Task: estimate the GGA-PBEsol result for LiPS4Zn (I-4).
Answer: lowest optical phonon at the zone centre (negative if imaginary) 79.18 cm⁻¹, mean lattice thermal conductivity at 300 K 3.842 W/(m K), lattice thermal conductivity across the c axis at 300 K 3.536 W/(m K), lattice thermal conductivity along the c axis at 300 K 4.452 W/(m K) and mean lattice thermal conductivity at 300 K with a single isotope of each element 3.873 W/(m K)

Q: What does r2SCAN meta-GGA give for Na3As-type Na3P (+2% biaxial (0001) strain at constant perpendicular cell length)?
A: The lowest optical phonon at the zone centre (negative if imaginary) is 73.27 cm⁻¹.